DFT results

[r2SCAN] Ti3Mn2Ru (P4/mmm): d ln μ/d ln V of the magnetic moment μ = 5.50, bulk modulus −V(∂P/∂V) = 103 GPa
[r2SCAN] Y2Co2In2C (C2/m): d ln μ/d ln V of the magnetic moment μ = 2.17, bulk modulus −V(∂P/∂V) = 82.7 GPa
[r2SCAN] Ca2La3Sn3 (P63/mcm): d ln μ/d ln V of the magnetic moment μ = 0.27, bulk modulus −V(∂P/∂V) = 44.0 GPa
[r2SCAN] CrRh3Zn2 (Cmmm): d ln μ/d ln V of the magnetic moment μ = 1.16, bulk modulus −V(∂P/∂V) = 200 GPa
[r2SCAN+rVV10] La6AlSb2 (P-62m): d ln μ/d ln V of the magnetic moment μ = 0.82, bulk modulus −V(∂P/∂V) = 47.2 GPa
[r2SCAN] V2FePtN (P4/mmm): d ln μ/d ln V of the magnetic moment μ = 2.39, bulk modulus −V(∂P/∂V) = 207 GPa
[r2SCAN+U] La4Ni3FeO12 (P-1): d ln μ/d ln V of the magnetic moment μ = 0.56, bulk modulus −V(∂P/∂V) = 174 GPa
[r2SCAN+rVV10] CoMnS2 (P-4m2): d ln μ/d ln V of the magnetic moment μ = 0.18, bulk modulus −V(∂P/∂V) = 23.1 GPa
[r2SCAN] Pd2PtAu (P4/mmm): d ln μ/d ln V of the magnetic moment μ = 1.40, bulk modulus −V(∂P/∂V) = 193 GPa
[r2SCAN] Zr2CuGe (P21/m): d ln μ/d ln V of the magnetic moment μ = 3.10, bulk modulus −V(∂P/∂V) = 133 GPa
[r2SCAN] Ca2La7 (P-31m): d ln μ/d ln V of the magnetic moment μ = 1.30, bulk modulus −V(∂P/∂V) = 21.8 GPa
[r2SCAN] Ti6FeRh (I4/mmm): d ln μ/d ln V of the magnetic moment μ = 6.18, bulk modulus −V(∂P/∂V) = 127 GPa